c-BAs, temperature: 150
functional: r²SCAN+rVV10
largest principal value of the r2SCAN BTE lattice thermal conductivity tensor at 150 K: 3418.13 W/(m·K)
isotopically pure average lattice thermal conductivity at 150 K (r2SCAN, BTE): 5893.46 W/(m·K)
relative weight of four-phonon processes in the scattering of heat-conducting phonons at 150 K (r2SCAN Boltzmann transport): 4.91 %
phonon mean free path at 50% cumulative lattice thermal conductivity at 150 K (BTE, r2SCAN): 3674.7 nm
r2SCAN phonon thermal conductivity in the a direction at 150 K from Boltzmann transport theory: 3418.13 W/(m·K)
b-axis κ_l at T = 150 K obtained by solving the BTE with the r²SCAN functional: 3418.13 W/(m·K)